First-principles data

| formula | space group | case | method | remark | result | measured |
|---|---|---|---|---|---|---|
| Na2PtTe2 | Cmc21 | (100) surface, 7.8 Å film | DFT-r2SCAN | - | VBM depth below vacuum 4.56 eV | - |
| Mn3Rb2Se4 | Ibam, No. 72 | neutral manganese on the rubidium site, 36-site supercell | TM | not the ground state; doubtful: the moment doesn't fit the electron count, so bands are partly filled on this k-mesh | total magnetic moment per cell 4.181 μB; largest on-site spin moment 4.233 μB | - |
| Ti5Ru6As | Immm | (001) surface, 19.3 Å film | DFT-r2SCAN | - | vacuum work function 4.63 eV | - |
| La6Ag5Al | - | (010) film, about 8 Å thick ({110} on the underlying cubic axes), with Au for the outermost Ag | HSE12s | - | calculated VBM–CBM gap 0.00 eV | - |
| AlMg4Sn | P4/mmm, No. 123 | (101) face, 11.6 Å thick layer | DFT-r2SCAN | doubtful | DOS within ~0.2 eV of EF 0.442 states/eV per atom | - |
| ordered Ta0.5Nb0.5N | P-62m, No. 189 | (10-10) face, 5.9 Å thick layer | DFT-r2SCAN | - | vacuum work function 4.30 eV | - |
| zinc monosulfide (ZnS) | P3m1, No. 156 | titanium dopant on a zinc site (site 3 of 8), on 1 of 24 sublattice sites | PBE0 | doubtful | calculated largest energy gap near the Fermi level 2.269 eV | undoped ZnS (phase not stated): band gap = 3.7 eV (0 K) |
| wurtzite GaN | P63mc | Au substituting for Ga, 5.56% Au | PBEsol+SOC | - | total magnetic moment per cell 1.928 μB; largest on-site spin moment 0.519 μB; highest atom-resolved orbital moment mL in absolute value 0.139 μB | - |